Calculations on N_i in bixbyite indium oxide (charge +2, spin 1/2, about C1 symmetry, nucleus: In with 5 O at 2.08 to 2.20 Å, 3.49 Å from the atom with the most spin) with r2SCAN on HSE06 geometries (remark: the isotropic part lacks core polarization) yield an isotropic hyperfine coupling constant a_iso for ¹¹⁵In of 15.5 MHz and a ¹¹⁵In dipolar hyperfine coupling T (A∥ = A_iso + 2T) of 1.71 MHz.